{"formula": "wurtzite AlAs", "sg": "P63mc", "case": "(11-20) surface, 16.2 Å film", "xc": "MS2", "electron affinity [eV]": 3.73, "expt.": "AlAs (F-43m): electron affinity 3.56 eV"}
{"formula": "MgCd₂ZnO₄", "sg": "Pmmm", "xc": "GGA-PBEsol", "remark": "doubtful: the cell and its end members may not have kept one structure", "energy of mixing ΔE_mix (reference states: Mg₃ZnO₄ and Cd₃ZnO₄, both in space group Pmmm) [meV/atom]": 89.45}
{"formula": "TaVN₂(100)", "sg": "Imm2", "case": "8.5 Å slab", "xc": "MACE-MPA-0 (machine-learned potential)", "γ_surf [J/m^2]": 2.02}
{"formula": "Ge3N4", "sg": "I-43d", "xc": "GGA-PBEsol", "VRH shear modulus G [GPa]": 99.95, "VRH Young's modulus [GPa]": 254.8, "second-order elastic constant C11 [GPa]": 261.2, "second-order elastic constant C12 [GPa]": 152.0, "second-order elastic constant C44 [GPa]": 149.8, "Poisson's ratio (Hill)": 0.275, "expt.": "Ge3N4 (γ, spinel, Fd-3m): shear modulus 141 GPa (nanoindentation)"}
{"formula": "FePtNi₂", "sg": "Pmmm", "xc": "EAM (force field)", "lowest optical phonon frequency at Γ (imaginary shown as negative) [cm^-1]": 71.53}
{"formula": "NaLuS₂ (sodium lutetium sulfide)", "sg": "R3̄m", "case": "(112̄0) surface plane, 3.8 Å slab", "xc": "PBE+D3", "remark": "doubtful: it includes the strain energy of another functional's geometry", "γ_surf [J/m^2]": 0.95}
{"formula": "GaBP₂(112̄0)", "sg": "R3m", "case": "5.3 Å slab", "xc": "PET-OMat-S (machine-learned potential)", "γ_surf [J/m^2]": 0.73}
{"formula": "SnCuO₂", "sg": "P4mm", "xc": "DFT-LDA", "electronic DOS in a window of about ±0.2 eV centered on the Fermi energy [states/eV per atom]": 0.415, "Fermi-surface average of vF [10⁵ m/s]": 3.486}
{"formula": "IrCuAl₂", "sg": "Cmme", "case": "neutral V_Al (12-fold site), 32-atom cell, μi = μi(pure element)", "xc": "MACE-MPA-0 (machine-learned potential)", "E_form [eV]": 2.02}
{"formula": "orthorhombic indium monosulfide", "sg": "Pnnm", "case": "neutral V_In, 32-site supercell, μ_In at the In-rich limit", "xc": "GGA-PBEsol", "E_form [eV]": 3.27}
{"formula": "WC-type niobium nitride(112̄0)", "sg": "P6̄m2", "case": "5.9 Å slab", "xc": "GGA-PBEsol", "vacuum work function [eV]": 4.09, "expt.": "NbN (phase not stated): work function 3.92 eV"}
{"formula": "HfZrTiGeO₈", "sg": "Pmmm", "xc": "MACE-MPA-0 (machine-learned potential)", "remark": "doubtful: the cell and its end members may not have kept one structure", "energy of mixing ΔE_mix (reference states: Hf₂TiGeO₈ and Zr₂TiGeO₈, both in space group Pmmm) [meV/atom]": -1.824}